Simulation summary

[GGA-PBEsol] (010)-oriented orthorhombic Fe3Co surface [Cmmm, no. 65], 5.9 Å film: electron work function = 5.0 eV
[r2SCAN meta-GGA] (11-20)-oriented hexagonal Fe3Ge2 surface [P-6m2, no. 187], 3.9 Å film (remark: doubtful): electron work function = 4.6 eV
[r2SCAN+SOC] (100)-oriented orthorhombic Ge2SiC surface [Pmn21, no. 31], 9.3 Å film: electron work function = 4.5 eV
[GGA-PBEsol] (100)-oriented orthorhombic CrMn2Se3 surface [Immm, no. 71], 5.6 Å film: electron work function = 4.0 eV
[r2SCAN meta-GGA] (11-20)-oriented hexagonal CoAg surface [P-6m2, no. 187], 8.0 Å film: electron work function = 4.2 eV
[GGA-PBEsol] CuPt-ordered InGaSb2 [R3m], (11-20) surface, 6.7 Å film: electron work function = 4.6 eV
[PBE+D3(BJ)] trigonal Ti4S4TeSe3 [P3m1, no. 156], sheet, 3 layers: electron work function = 5.4 eV
[GGA-PBEsol] (11-20)-oriented δ-WN surface [P-6m2, no. 187], 8.6 Å film: electron work function = 4.6 eV; vs observed: WN (phase not stated): work function 5 eV